InScAl2N4 in P2/m by r2SCAN meta-GGA => minimum first-shell coordination distance d_min of Al 2.069 Å, first-shell Al bond distance (max.) 2.110 Å
monoclinic AlNbO4 in C2/m by DFT (PBE) => minimum first-shell coordination distance d_min of Al 1.860 Å, first-shell Al bond distance (max.) 1.987 Å
GaAl2In2Y3N8 in Cm by DFT (PBEsol) => minimum first-shell coordination distance d_min of Al 2.055 Å, first-shell Al bond distance (max.) 2.251 Å
Al2BiLaO6 in R32, +3.38% shear strain between [1-100] and [0001] by DFT (PBEsol) => minimum first-shell coordination distance d_min of Al 1.884 Å, first-shell Al bond distance (max.) 1.937 Å
AlIn5P6 in Cm by r2SCAN meta-GGA => minimum first-shell coordination distance d_min of Al 2.375 Å, first-shell Al bond distance (max.) 2.428 Å